Simulation summary

Compound	Symmetry	System	Method	Remark	Result
α-cristobalite SiO2(101) with 4.9 F per nm²	-	ligand transfer F* + AlF(CH3)2 → CH3* + AlF2(CH3), which hands CH3 to a top Si atom (originally bonded to 3 O and 1 F), 1.63 nm² cell	rev-vdW-DF2//r2SCAN+rVV10	not checked against measurements	reactant adsorption energy before reaction (negative means binding) -0.46 eV; reaction energy ΔE = E(separated products) − E(separated reactants) -0.67 eV; energy change from the separated reactants to the products as adsorbed, desorption not included -1.15 eV; ΔE_des of the gaseous product 0.48 eV
Ru diffusion along the Σ11 (113)[1-10] symmetric tilt grain boundary in fcc Cu	-	-	PBEsol	the same calculation in r2SCAN missed its lab check	sum of migration energy along [11̄0] and any defect formation energy 1.76 eV; sum of migration energy along [332̄] and any defect formation energy 2.22 eV; minimum activation energy over directions, referenced to bulk diffusion -0.80 eV; activation energy in the easiest direction minus the bulk value, plus the segregation energy -0.80 eV
amorphous phase of In-Ga-Zn-O with 1:4:1 cation stoichiometry	-	O atom (bonded to 2 Ga and 1 Zn; 3.57 Å from the defect) at interstitial H (charge -1; as a hydroxyl; nearest metals In at 2.4 Å, Ga at 2.5 Å, Ga at 2.7 Å, In at 2.8 Å and In at 2.8 Å)	HSE06 on r2SCAN geometries	such values missed their lab check; a learned potential made the glass; metals trap two of the electrons, and in HSE06 such forms are almost never as stable as charge +1; includes a lasting rearrangement of the glass	¹⁷O QCC (C_Q) 4.82 MHz
sinoite (Si₂N₂O)	-	pair made of an O-on-N antisite defect and B replacing Si (O_N–B_Si), charge -1, spin 1/2, about C1 symmetry, nucleus: Si with 1 O at 1.65 Å and 3 N at 1.69 to 1.75 Å, 3.07 Å from the atom with the most spin	HSE06	this charge is never the stable one	Voronoi spin population of the atom 0.038 electrons; l = 0 projected spin population in the atom's PAW sphere 0.019 electrons; p-orbital spin population in the atom's PAW sphere 0.018 electrons; d-projected spin magnetization within the atom's PAW sphere 0.001 electrons
NH₃ adsorbate on RuSi(110) in the CsCl structure, terminated by both Ru and Si, carrying 10.3 preadsorbed Si per nm²	-	lateral cell area: 0.97 nm²	rev-vdW-DF2	-	net charge of the adsorbed species by Bader analysis -0.05 e; ΔWF on adsorption -0.49 eV; wavenumber of the stiffest harmonic adsorbate mode 3382 cm⁻¹
SiH₃N(CH₃)₂(ads) → SiH₂N(CH₃)₂(ads) + H(ads) on Si-terminated tetragonal WSi₂(112), N(CH₃)₂-precovered at 4.0 nm⁻²	-	lateral cell area: 1.24 nm²	RPBE//rev-vdW-DF2	it binds differently on the clean surface	ΔΔE_TS (covered − clean, each vs. gas phase) 2.30 eV
the reaction RhO(MeCp)* → Rh(MeCp)* + O* on Rh(100)	-	-	harmonic transition-state theory on optB88-vdW//rev-vdW-DF2	the same calculation in rev-vdW-DF2 missed its lab check on barriers; a bond is so stretched that an adsorbate may be little more than its pieces	200 °C forward rate constant, log10(k/s⁻¹) 9.0; 300 °C forward rate constant, log10(k/s⁻¹) 9.6; 400 °C forward rate constant, log10(k/s⁻¹) 10.0
θ-Al₂O₃	-	pair made of Mg replacing Al and Ga replacing Al (Mg_Al–Ga_Al), charge +1, spin 1, on the Al site with 4 O at a mean 1.77 Å and the Al site with 6 O at a mean 1.93 Å, about C1 symmetry, nucleus: Ga with 4 O at 1.81 to 1.85 Å, part of the defect, 4.24 Å from the atom with the most spin	DD-PBE0 on HSE06 geometries	the isotropic part lacks core polarization	Fermi contact term for ⁶⁹Ga -0.97 MHz; axial hyperfine coupling constant b of ⁶⁹Ga (with A∥ = a + 2b) 0.14 MHz
a Ga vacancy near the interface of SiO2 on the polar faces of Al0.25Ga0.75N	-	3.9 Å into the Al0.25Ga0.75N from interface 2, the N face, (000-1), of Al0.25Ga0.75N against SiO2, at a site bonded to 4 N, Fermi level at the VBM of Al0.25Ga0.75N, against α-Ga	HSE06	one site in one model; a hybrid's energy for a metal is a doubtful reference; not checked against measurements	E^f (q = 0) 7.81 eV; E^f (q = -1) 9.28 eV
(001)-oriented polar orthorhombic ZrO₂ (space group Pca2_1) between short-circuited titanium-terminated TiN(111) electrodes	-	8 cation planes thick, rock-salt TiN strained to fit the film, abrupt single-domain model, polarization counted from cubic fluorite, with 1/2 O added and 1/2 H added for each outermost cation at its top interface, polarized toward the top interface, planes counted from the interface that the polarization points away from	r2SCAN+rVV10	not checked against measurements	layer-resolved density of states at EF for cation layer 7 0.027 per eV per cation; layer-resolved density of states at EF for cation layer 8 0.17 per eV per cation
Mg3CdTe4	P-43m	Ti on Cd's site, an ordered alloy	HSE06	this method missed its lab check on levels	emission linewidth at 300 K for electron capture by the +1 charge state 0.31 eV
HfO2	Pca21	F on O's site next to Sr on Hf's site, charge 0, spin 1/2, on the O site with 3 Hf at a mean 2.10 Å, about C1 symmetry, nucleus: F with 2 Hf at 2.09 to 2.18 Å and 1 Sr at 2.44 Å, part of the defect, 3.4 Å from the atom with the most spin	DD-PBE0 on HSE06 geometries	this charge is never the stable one; the electron may be partly the host's own	Fermi contact hyperfine constant for ¹⁹F -0.31 MHz; anisotropic hf coupling A_aniso of ¹⁹F (A∥ = A_iso + 2A_aniso) 1.27 MHz; Voronoi spin population of the atom 0.000 electrons
O vacancy with added N near the interface of amorphous Al₂O₃ on monolayer MoS₂	-	depth in a-Al₂O₃ = 1.5 Å, relative to interface 1	HSE06+D3(BJ)	one site in one model; the defect moves or rebonds away from this site; its depth differs with its charge	integrated spin density in charge state +2 1 μ_B; N–S bond length, the shortest bond of the N atom, in charge state +2 1.558 Å; net atomic charge on the N atom from IAO population analysis, charge state +2 -0.72 e; maximum Hirshfeld spin moment on a single atom (N), charge state +2 0.55 μ_B
pristine Mo(110)	-	surface Mo atom (bonded to 10 Mo, and to O of the adsorbate; 0.1 Å above the adsorbate-free surface's top heavy atom; one of 2 alike) beside intact adsorbed (3-aminopropyl)triethoxysilane, at a coverage of 0.65/nm²	RPBE ΔSCF on r2SCAN+rVV10 geometries	its lab check passed, but had no case like this	Mo 3d5/2 core-level binding energy relative to EF (calibrated against one experimental peak) 227.83 eV; Mo 3d5/2 core-level shift with respect to the substrate line -0.06 eV
the reaction HCHO* → HCO* + H* on Ir(111) precovered with 1.9 hfac per nm²	-	1.61 nm² cell, hfac: hexafluoroacetylacetonate	RPBE//rev-vdW-DF2	not checked against measurements	reaction energy relative to isolated adsorbed species, without coadsorbate interactions -0.61 eV
WF₆/SiH(CH₃)₃ process for W, WF₆(g) + 6 SiH(CH₃)₃(g) → W(s) + 6 SiF(CH₃)₃(g) + 3 H₂(g)	-	-	ωB97M(2) with measured sublimation enthalpies	the same calculation in ωB97M-V missed its lab check	reaction enthalpy ΔH at T = 298 K -6.43 eV